First-principles data

At the isotropic Eliashberg theory in r²SCAN level, Zr3AlC4 (Pm-3m) shows a superconducting temperature by isotropic Eliashberg theory in r2SCAN, with any correction for spin-orbit coupling of 2.9 K. At the isotropic Eliashberg theory in r²SCAN level, SrNi₂Si₂N (I4/mmm, tetragonal) shows a superconducting temperature by isotropic Eliashberg theory in r2SCAN, with any correction for spin-orbit coupling of 0.0 K. According to isotropic Eliashberg theory in r²SCAN, Y5Al2O2 (Imma) has a superconducting temperature by isotropic Eliashberg theory in r2SCAN, with any correction for spin-orbit coupling of 0.5 K. According to isotropic Eliashberg theory in r²SCAN, Ba₃Nb₂S₇ (I4/mmm, tetragonal) has a superconducting temperature by isotropic Eliashberg theory in r2SCAN, with any correction for spin-orbit coupling of 0.0 K. At the Eliashberg theory (on r²SCAN's linear response, with PBEsol's spin-orbit correction) level, Au₂ZnAl₂ (P3̄m1, trigonal) (spin-orbit: if heavy) shows a superconducting temperature by isotropic Eliashberg theory in r2SCAN, with any correction for spin-orbit coupling of 1.3 K, a superconducting temperature by anisotropic Eliashberg theory in r2SCAN, with any correction for spin-orbit coupling of 1.5 K, an electron-phonon coupling λ in r2SCAN, with any correction for spin-orbit coupling of 0.59, a logarithmic mean energy of the phonons that couple in r2SCAN, with any correction for spin-orbit coupling of 9.0 meV, a Sommerfeld coefficient γ in r2SCAN, with any correction for spin-orbit coupling of 5.20 mJ/(mol K²) and a London penetration depth without defects in r2SCAN, with any correction for spin-orbit coupling of 40 nm. At the isotropic Eliashberg theory in r²SCAN level, La₃Pd₄Zn₄ (Immm, orthorhombic) shows a superconducting temperature by isotropic Eliashberg theory in r2SCAN, with any correction for spin-orbit coupling of 0.7 K. According to isotropic Eliashberg theory in r²SCAN, Rh3Cu (I4/mmm) has a superconducting temperature by isotropic Eliashberg theory in r2SCAN, with any correction for spin-orbit coupling of 0.1 K. According to isotropic Eliashberg theory in r²SCAN, Sc5GeS5 (C2/m) has a superconducting temperature by isotropic Eliashberg theory in r2SCAN, with any correction for spin-orbit coupling of 0.0 K.